With HSEsol, we obtain for Cr6InP (Pm-3) a calculated E_gap of 0.00 eV.